Crystal & System & Theory & Remark & Cl 2p3/2 binding energy shift relative to Cl bonded to Cl in gas-phase Cl2 [eV] & ΔBE_final-state(Cl 2p3/2) relative to Cl bonded to Cl in Cl2(g) [eV] \\
\hline
F-terminated monoclinic HfO2(001) (7.6 bridging F/nm²) & Cl atom (bonded to Cl, and to Hf of the surface) of intact adsorbed Cl2, coverage 0.95 per nm² & r2SCAN ΔSCF on r2SCAN+rVV10 geometries & not checked against measurements; one of several forms of this termination; the surface is metastable, as it has a lower form; less sure, as electrons probably drifted into a level that the hole pulls down & -0.99 & -2.02 \\